Simulation summary

crystal, system, theory, remark, mean travel of the anions relative to the cations [Å], effective charge of an anion over its travel [e]
"Ca and Hf co-doped wurtzite AlN (16.7% and 16.7% of cation sites, respectively)", "(0001) film at 0% biaxial strain, one quasi-random Al32Ca8Hf8N48 cell, uniform polarization reversal through the layered hexagonal structure", r2SCAN+rVV10, -, 1.120, -3.03
polar orthorhombic (Pca21) ZrO2 with In on 6.25% of the cation sites and compensating vacancies on 1.56% of the O sites, "(001) film at -2% biaxial strain, one quasi-random Zr30In2O63 cell, uniform polarization reversal with oxygen crossing the cation planes, through Pbcm", r2SCAN+rVV10, -, 0.705, -1.96
polar orthorhombic (Pca21) ZrO2 with Lu on 6.25% of the cation sites and compensating vacancies on 1.56% of the O sites, "(001) film at +2% biaxial strain, one quasi-random Zr30Lu2O63 cell, uniform polarization reversal with the polar and spacer layers swapping roles", r2SCAN+rVV10, -, 0.490, -1.88
polar orthorhombic Hf0.5Zr0.5O2 (space group 29) with cation-site Sr at 3.12% and compensating O vacancies on 1.56% of the O sublattice, "(111) film at -3% biaxial strain, one quasi-random Zr16Hf15SrO63 cell, uniform polarization reversal with oxygen crossing the cation planes, through Pbcm", r2SCAN+rVV10, -, 0.635, -2.02
polar Pca2₁ phase of Hf0.5Zr0.5O2 with 3.12 cat.% La and H on 1.56% of anion sites, "stress-free, one quasi-random Zr16Hf15LaO63H cell, uniform polarization reversal with the polar and spacer layers swapping roles", r2SCAN+rVV10, -, 0.564, -1.94
polar orthorhombic HfO2 (space group 29) with cation-site Gd at 6.25% and compensating O vacancies on 1.56% of the O sublattice, "(111) film at 0% biaxial strain, one quasi-random Hf30Gd2O63 cell, uniform polarization reversal with oxygen crossing the cation planes, through Pbcm", r2SCAN+rVV10, -, 0.700, -2.04
wurtzite AlN with Mg on 16.7% of the cation sites and Ti on 16.7% of the cation sites, "(0001) film at -1% biaxial strain, one quasi-random Al32Mg8Ti8N48 cell, uniform polarization reversal through the layered hexagonal structure", r2SCAN+rVV10, -, 1.184, -2.98
polar orthorhombic Hf0.5Zr0.5O2 (space group 29) with cation-site Lu at 6.25% and compensating O vacancies on 1.56% of the O sublattice, "(001) film at +2% biaxial strain, one quasi-random Hf15Zr15Lu2O63 cell, uniform polarization reversal with the polar and spacer layers swapping roles", r2SCAN+rVV10, -, 0.495, -1.87
polar orthorhombic (Pca21) Hf0.5Zr0.5O2 with Sc on 3.12% of the cation sites and P on 3.12% of the cation sites, "stress-free, one quasi-random Hf15Zr15ScPO64 cell, uniform polarization reversal with the polar and spacer layers swapping roles", r2SCAN+rVV10, -, 0.513, -1.95
ferroelectric orthorhombic (Pca2_1) ZrO2 with 3.12% uncompensated oxygen vacancies (per O site), "(001) film at 0% biaxial strain, Zr32O62 cell, uniform polarization reversal with the polar and spacer layers swapping roles", r2SCAN+rVV10, -, 0.586, -2.04
"polar orthorhombic (Pca21) ZrO2 with La on 6.25% of the cation sites, Sc on 6.25% of the cation sites and compensating vacancies on 3.12% of the O sites", "stress-free, one quasi-random Zr28La2Sc2O62 cell, uniform polarization reversal with oxygen crossing the cation planes, through Pbcm", r2SCAN+rVV10, a more distorted form of the stress-free polar phase is lower, 0.752, -2.01
wurtzite AlN with Li on 8.33% of the cation sites and Si on 16.7% of the cation sites, "stress-free, one quasi-random Al36Si8Li4N48 cell, uniform polarization reversal through the layered hexagonal structure", r2SCAN+rVV10, -, 1.184, -2.99
wurtzite ZnO with Li on 16.7% of the cation sites and In on 16.7% of the cation sites, "stress-free, one quasi-random Zn32Li8In8O48 cell, uniform polarization reversal through the layered hexagonal structure", r2SCAN+rVV10, -, 1.133, -2.00
"o-Hf0.5Zr0.5O2 (Pca2₁, polar)", "(101) film at +2% biaxial strain, one quasi-random Hf16Zr16O64 cell, uniform polarization reversal with oxygen crossing the cation planes, through Pbcm", r2SCAN+rVV10, -, 0.736, -2.05
polar orthorhombic (Pca21) HfO2 with N on 3.12% of the anion sites and compensating vacancies on 1.56% of the O sites, "(111) film at -2% biaxial strain, Hf32O61N2 cell, uniform polarization reversal with the polar and spacer layers swapping roles", r2SCAN+rVV10, -, 0.573, -1.99
"Zn and Hf co-doped wurtzite GaN (16.7% and 16.7% of cation sites, respectively)", "(0001) film at +2% biaxial strain, one quasi-random Ga32Zn8Hf8N48 cell, uniform polarization reversal through the layered hexagonal structure", r2SCAN+rVV10, -, 1.135, -3.06